compound; symmetry; method; remark; result; observed
CaCu2Al; P63/mmc; r2SCAN; metallic, and in good metals electrons carry most of the heat; "electronic thermal conductivity by Wiedemann Franz at 300 K 110 W/(m K); bulk over shear modulus 1.76; longitudinal sound speed 5.06 km/s; transverse sound speed 2.87 km/s; mean sound speed 3.19 km/s; Debye temperature 355 K; minimum lattice thermal conductivity 0.84 W/(m K)"; -
Ba2Mg3Al; R-3m; r2SCAN; metallic, and in good metals electrons carry most of the heat; "electronic thermal conductivity by Wiedemann Franz at 300 K 11 W/(m K); bulk over shear modulus 1.62; longitudinal sound speed 3.85 km/s; transverse sound speed 2.24 km/s; mean sound speed 2.48 km/s; Debye temperature 234 K; minimum lattice thermal conductivity 0.46 W/(m K)"; -
Sc2SnSb; Cmcm; r2SCAN; metallic, and in good metals electrons carry most of the heat; "electronic thermal conductivity by Wiedemann Franz at 300 K 19 W/(m K); bulk over shear modulus 1.93; longitudinal sound speed 4.66 km/s; transverse sound speed 2.58 km/s; mean sound speed 2.87 km/s; Debye temperature 294 K; minimum lattice thermal conductivity 0.64 W/(m K)"; -
SrMgAgZn; R3m; r2SCAN; metallic, and in good metals electrons carry most of the heat; "electronic thermal conductivity by Wiedemann Franz at 300 K 49 W/(m K); bulk over shear modulus 2.14; longitudinal sound speed 3.59 km/s; transverse sound speed 1.93 km/s; mean sound speed 2.15 km/s; Debye temperature 216 K; minimum lattice thermal conductivity 0.47 W/(m K)"; -
ScZrRu2; P4/mmm; r2SCAN; metallic, and in good metals electrons carry most of the heat; "electronic thermal conductivity by Wiedemann Franz at 300 K 200 W/(m K); bulk over shear modulus 2.09; longitudinal sound speed 5.83 km/s; transverse sound speed 3.15 km/s; mean sound speed 3.51 km/s; Debye temperature 408 K; minimum lattice thermal conductivity 1.0 W/(m K)"; -
AgCu2SiS4; I-42m; r2SCAN; metallic, and in good metals electrons carry most of the heat; "electronic thermal conductivity by Wiedemann Franz at 300 K 7.9 W/(m K); bulk over shear modulus 3.41; longitudinal sound speed 5.04 km/s; transverse sound speed 2.31 km/s; mean sound speed 2.61 km/s; Debye temperature 293 K; minimum lattice thermal conductivity 0.76 W/(m K)"; -
Co2P-type MnFeP; -; r2SCAN; metallic, and in good metals electrons carry most of the heat; "electronic thermal conductivity by Wiedemann Franz at 300 K (PBEsol) 8.5 W/(m K); bulk over shear modulus 1.73; longitudinal sound speed 7.02 km/s; transverse sound speed 4.01 km/s; mean sound speed 4.46 km/s; Debye temperature 586 K; minimum lattice thermal conductivity 1.6 W/(m K)"; -
hexagonal Mg2Ni; -; r2SCAN; metallic, and in good metals electrons carry most of the heat; "electronic thermal conductivity by Wiedemann Franz at 300 K 38 W/(m K); bulk over shear modulus 2.25; longitudinal sound speed 5.63 km/s; transverse sound speed 2.97 km/s; mean sound speed 3.32 km/s; Debye temperature 387 K; minimum lattice thermal conductivity 0.98 W/(m K)"; Debye temperature 420 K (Ni-site Debye temperature only, from gamma-ray scattering, nuclear resonant photon scattering)
AlB2-type vanadium diboride; P6/mmm; r2SCAN; metallic, and in good metals electrons carry most of the heat; "electronic thermal conductivity by Wiedemann Franz at 300 K 91 W/(m K); bulk over shear modulus 1.16; longitudinal sound speed 11.1 km/s; transverse sound speed 7.03 km/s; mean sound speed 7.74 km/s; Debye temperature 1164 K; minimum lattice thermal conductivity 3.6 W/(m K)"; Debye temperature 880 K
GaZrSe; P4/nmm; r2SCAN; metallic, and in good metals electrons carry most of the heat; "electronic thermal conductivity by Wiedemann Franz at 300 K 22 W/(m K); bulk over shear modulus 2.26; longitudinal sound speed 4.98 km/s; transverse sound speed 2.62 km/s; mean sound speed 2.93 km/s; Debye temperature 325 K; minimum lattice thermal conductivity 0.79 W/(m K)"; -
nickel arsenic sulfide; Pmn21; r2SCAN; metallic, and in good metals electrons carry most of the heat; "electronic thermal conductivity by Wiedemann Franz at 300 K 29 W/(m K); bulk over shear modulus 1.84; longitudinal sound speed 5.56 km/s; transverse sound speed 3.12 km/s; mean sound speed 3.47 km/s; Debye temperature 412 K; minimum lattice thermal conductivity 1.0 W/(m K)"; -
Mg6InSn; P4/mmm; r2SCAN; metallic, and in good metals electrons carry most of the heat; "electronic thermal conductivity by Wiedemann Franz at 300 K 92 W/(m K); bulk over shear modulus 1.81; longitudinal sound speed 4.77 km/s; transverse sound speed 2.69 km/s; mean sound speed 2.99 km/s; Debye temperature 317 K; minimum lattice thermal conductivity 0.72 W/(m K)"; -
Zr2O; P-31m; r2SCAN; metallic, and in good metals electrons carry most of the heat; "electronic thermal conductivity by Wiedemann Franz at 300 K 16 W/(m K); bulk over shear modulus 1.79; longitudinal sound speed 6.55 km/s; transverse sound speed 3.71 km/s; mean sound speed 4.12 km/s; Debye temperature 488 K; minimum lattice thermal conductivity 1.2 W/(m K)"; -
Cu3Sn; I4/mmm; r2SCAN; metallic, and in good metals electrons carry most of the heat; "electronic thermal conductivity by Wiedemann Franz at 300 K 130 W/(m K); bulk over shear modulus 2.99; longitudinal sound speed 4.47 km/s; transverse sound speed 2.15 km/s; mean sound speed 2.41 km/s; Debye temperature 298 K; minimum lattice thermal conductivity 0.84 W/(m K)"; -
MgRh6P4; P-6m2; r2SCAN; metallic, and in good metals electrons carry most of the heat; "electronic thermal conductivity by Wiedemann Franz at 300 K 7.2 W/(m K); bulk over shear modulus 3.83; longitudinal sound speed 5.96 km/s; transverse sound speed 2.62 km/s; mean sound speed 2.96 km/s; Debye temperature 368 K; minimum lattice thermal conductivity 1.1 W/(m K)"; -
TiIr2; Cmmm; r2SCAN; metallic, and in good metals electrons carry most of the heat; "electronic thermal conductivity by Wiedemann Franz at 300 K (PBEsol) 49 W/(m K); bulk over shear modulus 2.04; longitudinal sound speed 5.37 km/s; transverse sound speed 2.93 km/s; mean sound speed 3.26 km/s; Debye temperature 398 K; minimum lattice thermal conductivity 1.0 W/(m K)"; -
rock-salt ScP; Fm-3m; r2SCAN; metallic, and in good metals electrons carry most of the heat; "electronic thermal conductivity by Wiedemann Franz at 300 K 47 W/(m K); bulk over shear modulus 1.47; longitudinal sound speed 7.65 km/s; transverse sound speed 4.57 km/s; mean sound speed 5.06 km/s; Debye temperature 566 K; minimum lattice thermal conductivity 1.3 W/(m K)"; -
SrPdAlSi2; I-4m2; r2SCAN; metallic, and in good metals electrons carry most of the heat; "electronic thermal conductivity by Wiedemann Franz at 300 K 35 W/(m K); bulk over shear modulus 1.66; longitudinal sound speed 5.86 km/s; transverse sound speed 3.39 km/s; mean sound speed 3.76 km/s; Debye temperature 422 K; minimum lattice thermal conductivity 1.0 W/(m K)"; -
HfTaGa; Ima2; r2SCAN; metallic, and in good metals electrons carry most of the heat; "electronic thermal conductivity by Wiedemann Franz at 300 K 21 W/(m K); bulk over shear modulus 1.53; longitudinal sound speed 4.80 km/s; transverse sound speed 2.84 km/s; mean sound speed 3.14 km/s; Debye temperature 357 K; minimum lattice thermal conductivity 0.85 W/(m K)"; -
Sc2WC2; C2/c; r2SCAN; metallic, and in good metals electrons carry most of the heat; "electronic thermal conductivity by Wiedemann Franz at 300 K 22 W/(m K); bulk over shear modulus 1.40; longitudinal sound speed 6.62 km/s; transverse sound speed 4.00 km/s; mean sound speed 4.43 km/s; Debye temperature 547 K; minimum lattice thermal conductivity 1.4 W/(m K)"; -
Ta2Al3; C2/m; r2SCAN; metallic, and in good metals electrons carry most of the heat; "electronic thermal conductivity by Wiedemann Franz at 300 K 29 W/(m K); bulk over shear modulus 1.61; longitudinal sound speed 5.56 km/s; transverse sound speed 3.24 km/s; mean sound speed 3.59 km/s; Debye temperature 421 K; minimum lattice thermal conductivity 1.0 W/(m K)"; -
Ti4AlSiN2; P-6m2; r2SCAN; metallic, and in good metals electrons carry most of the heat; "electronic thermal conductivity by Wiedemann Franz at 300 K 29 W/(m K); bulk over shear modulus 1.41; longitudinal sound speed 8.78 km/s; transverse sound speed 5.30 km/s; mean sound speed 5.86 km/s; Debye temperature 749 K; minimum lattice thermal conductivity 2.0 W/(m K)"; -
Ta2NbMo3; P4/mmm; r2SCAN; metallic, and in good metals electrons carry most of the heat; "electronic thermal conductivity by Wiedemann Franz at 300 K 150 W/(m K); bulk over shear modulus 2.98; longitudinal sound speed 5.26 km/s; transverse sound speed 2.53 km/s; mean sound speed 2.85 km/s; Debye temperature 332 K; minimum lattice thermal conductivity 0.88 W/(m K)"; -
ScZnGaSi; Pmmm; r2SCAN; metallic, and in good metals electrons carry most of the heat; "electronic thermal conductivity by Wiedemann Franz at 300 K 50 W/(m K); bulk over shear modulus 1.96; longitudinal sound speed 5.32 km/s; transverse sound speed 2.93 km/s; mean sound speed 3.27 km/s; Debye temperature 386 K; minimum lattice thermal conductivity 0.98 W/(m K)"; -